Simulation summary

Formula; Space group; System; Method; Remark; Classical barrier for electron capture at charge state +4 (configuration-coordinate diagram) [eV]; Electron capture barrier from Marcus theory (initial charge state +4) [eV]; Nonradiative hole capture barrier in the Marcus approximation, charge state +3 before capture [eV]
rutile SnO2; P42/mnm; substitutional C impurity at the O site, total magnetization 0 μB (charge +4) and 1 μB (charge +3), defect in a metastable atomic configuration at charges +4 and +3; HISS; "it has rearranged away from the named sites; one charge is never the lowest (negative U); the same atoms are lower as another defect; an unsure charge correction; from an extrapolated curve; such barriers missed their lab check, and real ones can be far lower"; 0.00; 0.00; 0.20